Calculated properties

Q: What does PBEsol on HSE06 geometries give for Mg on In's site next to Mo on In's site in bixbyite In2O3 [Ia-3] (charge +1, spin 1/2, on the In site with 6 O at a mean 2.18 Å and the In site with 6 O at a mean 2.19 Å, about C1 symmetry, nucleus: In with 6 O at 2.11 to 2.43 Å, 3.41 Å from the atom with the most spin)?
A: The NQCC of ¹¹⁵In is 118 MHz and the atomic spin population (Voronoi partitioning) is 0.003 electrons.